DFT results

La2YScS6 (space group P21/c), T/K = 300 by DFT (r2SCAN) => phonon thermal conductivity in the a direction inside one 100 nm grain 1.2 W/m·K, grain-interior phonon thermal conductivity parallel to b at 100 nm grain size 1.3 W/m·K, κ_L along c in a single 100 nm grain 1.2 W/m·K
Y2ZnS4 (space group Pnma), T/K = 600 by DFT (r2SCAN) => phonon thermal conductivity in the a direction inside one 100 nm grain 1.3 W/m·K, grain-interior phonon thermal conductivity parallel to b at 100 nm grain size 1.7 W/m·K, κ_L along c in a single 100 nm grain 1.6 W/m·K
Sr3Pd2O6 (space group C2/c), T/K = 300 by DFT (r2SCAN) => phonon thermal conductivity in the a direction inside one 100 nm grain 4.0 W/m·K, grain-interior phonon thermal conductivity parallel to b at 100 nm grain size 2.6 W/m·K, κ_L along c in a single 100 nm grain 4.2 W/m·K
Ca2MgN2 (space group P21/c), T/K = 600 by DFT (r2SCAN) => phonon thermal conductivity in the a direction inside one 100 nm grain 2.4 W/m·K, grain-interior phonon thermal conductivity parallel to b at 100 nm grain size 3.0 W/m·K, κ_L along c in a single 100 nm grain 3.1 W/m·K
CaCuF4 (space group I4/mcm), T/K = 300 by DFT (r2SCAN) => phonon thermal conductivity in the a direction inside one 100 nm grain 3.6 W/m·K, grain-interior phonon thermal conductivity parallel to b at 100 nm grain size 3.6 W/m·K, κ_L along c in a single 100 nm grain 3.7 W/m·K
Rh2(SeO3)3 (space group P63/m), T/K = 300 by DFT (r2SCAN) => phonon thermal conductivity in the a direction inside one 100 nm grain 2.2 W/m·K, grain-interior phonon thermal conductivity parallel to b at 100 nm grain size 2.2 W/m·K, κ_L along c in a single 100 nm grain 6.5 W/m·K
Nb(S2)(P2S6) (space group Cmce), T/K = 300 by r2SCAN+rVV10 => phonon thermal conductivity in the a direction inside one 100 nm grain 2.5 W/m·K, grain-interior phonon thermal conductivity parallel to b at 100 nm grain size 1.4 W/m·K, κ_L along c in a single 100 nm grain 0.43 W/m·K
Mn2FeGe5 (space group P-4n2), T/K = 300 by DFT (r2SCAN) (remark: metallic, and in good metals electrons carry most of the heat; the lattice part leaves out scattering by electrons, so may be too high) => phonon thermal conductivity in the a direction inside one 100 nm grain 1.8 W/m·K, grain-interior phonon thermal conductivity parallel to b at 100 nm grain size 1.8 W/m·K, κ_L along c in a single 100 nm grain 1.3 W/m·K
BaCoV2O8 (space group P-3), at 300 K by r2SCAN+U => phonon thermal conductivity in the a direction inside one 100 nm grain 2.5 W/m·K, grain-interior phonon thermal conductivity parallel to b at 100 nm grain size 2.5 W/m·K, κ_L along c in a single 100 nm grain 1.5 W/m·K
CaCrB3O7 (space group Cmme), T/K = 300 by r2SCAN+U => phonon thermal conductivity in the a direction inside one 100 nm grain 7.0 W/m·K, grain-interior phonon thermal conductivity parallel to b at 100 nm grain size 7.0 W/m·K, κ_L along c in a single 100 nm grain 7.2 W/m·K
CsRbAuSb (space group P21/m), T/K = 300 by r2SCAN+rVV10 => phonon thermal conductivity in the a direction inside one 100 nm grain 0.40 W/m·K, grain-interior phonon thermal conductivity parallel to b at 100 nm grain size 0.35 W/m·K, κ_L along c in a single 100 nm grain 0.42 W/m·K
Gd3AlO6 (space group Cmc21), at 300 K by DFT (r2SCAN) => phonon thermal conductivity in the a direction inside one 100 nm grain 2.9 W/m·K, grain-interior phonon thermal conductivity parallel to b at 100 nm grain size 2.4 W/m·K, κ_L along c in a single 100 nm grain 3.7 W/m·K
Bi2NiGeO6 (space group R3), T/K = 300 by r2SCAN+U => phonon thermal conductivity in the a direction inside one 100 nm grain 2.6 W/m·K, grain-interior phonon thermal conductivity parallel to b at 100 nm grain size 2.6 W/m·K, κ_L along c in a single 100 nm grain 2.4 W/m·K
Sr2CoRuO6 (space group C2/m), T/K = 300 by r2SCAN+U => phonon thermal conductivity in the a direction inside one 100 nm grain 3.1 W/m·K, grain-interior phonon thermal conductivity parallel to b at 100 nm grain size 3.6 W/m·K, κ_L along c in a single 100 nm grain 3.7 W/m·K
Pb2As3O6Br (space group P21/m), T/K = 300 by DFT (r2SCAN) => phonon thermal conductivity in the a direction inside one 100 nm grain 0.53 W/m·K, grain-interior phonon thermal conductivity parallel to b at 100 nm grain size 1.4 W/m·K, κ_L along c in a single 100 nm grain 0.33 W/m·K
BeBr2 (space group Ibam), at 300 K by r2SCAN+rVV10 => phonon thermal conductivity in the a direction inside one 100 nm grain 0.57 W/m·K, grain-interior phonon thermal conductivity parallel to b at 100 nm grain size 0.49 W/m·K, κ_L along c in a single 100 nm grain 5.7 W/m·K
CaAgAsO4 (space group Cmcm), T/K = 300 by DFT (r2SCAN) => phonon thermal conductivity in the a direction inside one 100 nm grain 2.0 W/m·K, grain-interior phonon thermal conductivity parallel to b at 100 nm grain size 1.7 W/m·K, κ_L along c in a single 100 nm grain 3.8 W/m·K
Ti3Si (space group P42/n), T/K = 300 by DFT (r2SCAN) (remark: metallic, and in good metals electrons carry most of the heat; the lattice part leaves out scattering by electrons, so may be too high) => phonon thermal conductivity in the a direction inside one 100 nm grain 4.2 W/m·K, grain-interior phonon thermal conductivity parallel to b at 100 nm grain size 4.2 W/m·K, κ_L along c in a single 100 nm grain 6.4 W/m·K
CoSF (space group P2/m), T/K = 600 by DFT (r2SCAN) => phonon thermal conductivity in the a direction inside one 100 nm grain 2.8 W/m·K, grain-interior phonon thermal conductivity parallel to b at 100 nm grain size 5.2 W/m·K, κ_L along c in a single 100 nm grain 1.9 W/m·K
NiIn2Se4 (space group P1), T/K = 300 by r2SCAN+rVV10 => phonon thermal conductivity in the a direction inside one 100 nm grain 1.4 W/m·K, grain-interior phonon thermal conductivity parallel to b at 100 nm grain size 1.4 W/m·K, κ_L along c in a single 100 nm grain 1.5 W/m·K
MgHg2CdTe4 (space group I-42m), T/K = 300 by r2SCAN+rVV10 => phonon thermal conductivity in the a direction inside one 100 nm grain 0.60 W/m·K, grain-interior phonon thermal conductivity parallel to b at 100 nm grain size 0.60 W/m·K, κ_L along c in a single 100 nm grain 0.37 W/m·K
SnGeMoO6 (space group P42nm), T/K = 300 by DFT (r2SCAN) => phonon thermal conductivity in the a direction inside one 100 nm grain 7.4 W/m·K, grain-interior phonon thermal conductivity parallel to b at 100 nm grain size 7.4 W/m·K, κ_L along c in a single 100 nm grain 7.7 W/m·K
hexagonal perovskite RbMgH3, T/K = 300 by DFT (r2SCAN) => phonon thermal conductivity in the a direction inside one 100 nm grain 3.5 W/m·K, grain-interior phonon thermal conductivity parallel to b at 100 nm grain size 3.5 W/m·K, κ_L along c in a single 100 nm grain 3.2 W/m·K
CaZrN2 (space group R-3m), T/K = 600 by DFT (r2SCAN) => phonon thermal conductivity in the a direction inside one 100 nm grain 5.7 W/m·K, grain-interior phonon thermal conductivity parallel to b at 100 nm grain size 5.7 W/m·K, κ_L along c in a single 100 nm grain 3.2 W/m·K
Ca3Cu2O5 (space group Immm), at 600 K by DFT (r2SCAN) => phonon thermal conductivity in the a direction inside one 100 nm grain 3.4 W/m·K, grain-interior phonon thermal conductivity parallel to b at 100 nm grain size 4.0 W/m·K, κ_L along c in a single 100 nm grain 2.8 W/m·K
Hf2ZrNi4Sb4 (space group I-42m), T/K = 600 by DFT (r2SCAN) => phonon thermal conductivity in the a direction inside one 100 nm grain 2.9 W/m·K, grain-interior phonon thermal conductivity parallel to b at 100 nm grain size 2.9 W/m·K, κ_L along c in a single 100 nm grain 2.6 W/m·K
Sr2AgF6 (space group Cmce), T/K = 300 by DFT (r2SCAN) => phonon thermal conductivity in the a direction inside one 100 nm grain 2.0 W/m·K, grain-interior phonon thermal conductivity parallel to b at 100 nm grain size 2.4 W/m·K, κ_L along c in a single 100 nm grain 2.2 W/m·K
GdZnPO (space group R-3m), T/K = 600 by DFT (r2SCAN) => phonon thermal conductivity in the a direction inside one 100 nm grain 3.2 W/m·K, grain-interior phonon thermal conductivity parallel to b at 100 nm grain size 3.2 W/m·K, κ_L along c in a single 100 nm grain 1.6 W/m·K
RhF4 (space group Fdd2), T/K = 600 by DFT (r2SCAN) => phonon thermal conductivity in the a direction inside one 100 nm grain 2.0 W/m·K, grain-interior phonon thermal conductivity parallel to b at 100 nm grain size 2.5 W/m·K, κ_L along c in a single 100 nm grain 1.2 W/m·K
Sr2ZnWO6 (space group P21/c), at 600 K by DFT (r2SCAN) => phonon thermal conductivity in the a direction inside one 100 nm grain 1.7 W/m·K, grain-interior phonon thermal conductivity parallel to b at 100 nm grain size 1.6 W/m·K, κ_L along c in a single 100 nm grain 1.6 W/m·K
MgFeP2O7 (space group P-1), T/K = 600 by r2SCAN+U => phonon thermal conductivity in the a direction inside one 100 nm grain 2.9 W/m·K, grain-interior phonon thermal conductivity parallel to b at 100 nm grain size 2.1 W/m·K, κ_L along c in a single 100 nm grain 2.4 W/m·K
Sr3CoRuO6 (space group C2/c), at 300 K by r2SCAN+U => phonon thermal conductivity in the a direction inside one 100 nm grain 2.7 W/m·K, grain-interior phonon thermal conductivity parallel to b at 100 nm grain size 2.2 W/m·K, κ_L along c in a single 100 nm grain 2.4 W/m·K